Computed values

[PBE0-D3(BJ) on r2SCAN+rVV10 geometries] normal-density amorphous SiO2 generated by bond switching, one CH4 molecule, at one cell's bottleneck, in a ring of 7 Si and 7 O atoms, centred 2.23 Å from the nearest atom of the undisturbed glass, closest contact H to O 1.95 Å (remark: not checked against measurements; the glass is a bond-switching model): overall permeation barrier along the optimal minimum-energy path (MEP) through the glass, referenced to the isolated gas species = 1.33 eV, diffusion energy barrier ΔE_diff (top of the easiest pathway through the glass, with the lowest-energy site as zero) = 1.53 eV